When the gas-phase dissociative ionization e⁻ + ZnCl(OPh) → Zn(OPh) + Cl⁺ + 2 e⁻ is calculated with B2GP-PLYP-D3(BJ)//ωB97X-D3(BJ) (remark: not checked against measurements), the thermodynamic threshold energy at 0 K is 17.25 eV.

We ran HSE06 on freestanding 1T-PtSe2 monolayer with one O adatom (remark: a hybrid suits the metal reservoir poorly; not checked against measurements) and found that its ΔH_f(q = 0) vs O2 gas is -0.28 eV.

When an H atom (of a hydroxyl; nearest O at 0.968 and 2.09 Å; its O has Zn at 2.03 Å (which has 6 O), In at 2.16 Å (5 O)) at interstitial H (charge -1; as a hydroxyl; nearest metals Zn at 2.5 Å, In at 2.6 Å, In at 2.6 Å, Ga at 2.7 Å and Zn at 2.9 Å) in a-InGaZnO (In:Ga:Zn = 5:1:6) is calculated with LAK on r2SCAN geometries (remark: such values missed their lab check, which had only other elements; a learned potential made the glass; it may ionize in a larger cell; metals trap two of the electrons, and in HSE06 such forms are almost never as stable as charge +1), the ²H quadrupolar coupling constant (C_Q) is 0.287 MHz and the quadrupole asymmetry parameter η is 0.05.

We ran PBEsol on r2SCAN geometries on Ge substituting for Al at the I1 intrinsic stacking fault on (0001) in AlN [P6_3mc] (charge state +1) (remark: not checked against measurements) and found that its dopant segregation energy at the site closest to the fault plane, taken from the side of the polar fault with the lower dopant energy, negative values meaning segregation is favored is 0.050 eV and its dopant segregation energy at the most favorable site near the fault, taken from the side of the polar fault with the lower dopant energy, negative values meaning segregation is favored is 0.005 eV.

When the reaction NH2* + H* → NH3(g) (recombinative desorption) at two neighbouring top atoms (In-NH2 and Ga-H) on GaN(0001) surface with spectator H adatoms away from the reaction site (H on 3 of every 4 surface atoms, 1.05 nm² slab cell) is calculated with HSE06-D3(BJ)//r2SCAN+rVV10 (remark: r2SCAN+rVV10 missed its lab check on barriers; the surface rearranged as it relaxed), the activation barrier is 2.11 eV, the activation energy of the reverse reaction starting from the adsorbed products is 1.87 eV and the overall reaction barrier, maximum energy rise from any state to a subsequent state, including product desorption is 2.15 eV.

When tetrakis(ethylmethylamido)hafnium adsorbed on a full inhibitor layer of butylphosphonic acid (bound by BuPO3H2 + OH* → PC4H10O3* + H2O; 3.4 per nm²) on amorphous SiO2 surface bearing 4.1 OH groups per nm² (cell footprint 1.45 nm²) is calculated with transition-state theory on optB88-vdW//r2SCAN+rVV10 (remark: not checked against measurements; one patch of a glass that a learned potential made; the slab has a lower form; with estimated vibrations), the Arrhenius activation energy E_a,des for desorption of the intact molecule, T = 250 °C is 1.27 eV, the 150 °C rate constant for desorption as the intact molecule, as log10(k/s⁻¹) is 5.3, the 250 °C rate constant for desorption as the intact molecule, as log10(k/s⁻¹) is 8.2 and the 350 °C rate constant for desorption as the intact molecule, as log10(k/s⁻¹) is 10.2.

We ran vdW-DF2 on Zr(NEtMe)4 adsorbed on bare Mo(110) (adsorbed as the whole molecule, 0.65 per square nanometre) and found that its shortest N-Mo bond length between adsorbate and surface is 2.42 Å.

When the gas-phase reaction In(CF3)Cl2 → InCl2 + CF3 is calculated with CCSD(T)//PBE0-D3(BJ) (remark: not checked against measurements), the enthalpy of bond dissociation at 298 K is 227.9 kJ mol⁻¹.

We ran CCSD(T)//PBE0-D3(BJ) on the gas-phase reaction Mg(OiPr)2 → MgH(OiPr) + Me2CO (remark: not checked against measurements) and found that its ΔH_298K for the reaction is 163.3 kJ mol⁻¹.

We ran PBEsol ΔSCF on r2SCAN+rVV10 geometries on an O atom (bonded to N) of intact adsorbed NO on Ru(0001) with 1 ML of H in fcc sites (adsorption density 0.99 nm⁻²) (remark: a bond of the surface opens) and found that its O 1s core-level binding energy relative to E_F (calibrated against one experimental peak) is 530.64 eV.

We ran r2SCAN ΔSCF on r2SCAN+rVV10 geometries on a Cl atom (in Cl3Zr; bonded to Zr, and to Hf of the surface; Cl-Zr 2.53 Å, Cl-surface Hf 2.69 Å) of the adsorbed product of the step O-H* + ZrCl4 → O-ZrCl3* + HCl on hydroxylated monoclinic HfO2(-111), with 2.3 terminal OH and 2.3 bridging OH per nm² (coverage 0.76 per nm²) (remark: its lab check passed, but had no case like this; the product may have lower forms) and found that its Cl 2p3/2 core-level binding energy (CLBE, from the surface's pre-adsorption vacuum level, aligned to one measured peak) is 203.87 eV.

We ran r2SCAN on HSE06 geometries on a S-on-O substitution in GaInO4Zn [P2/m] (Ga and Zn ordered in rows, charge +3, spin 1/2, on the O site with 3 In and 1 Zn at a mean 2.12 Å, about C1 symmetry, nucleus: In with 6 O at 2.13 to 2.23 Å, 3.42 Å from the atom with the most spin) (remark: this charge is never the stable one) and found that its ¹¹⁵In nuclear quadrupole coupling constant is 157 MHz and its net unpaired spin inside the atomic Voronoi polyhedron is -0.003 electrons.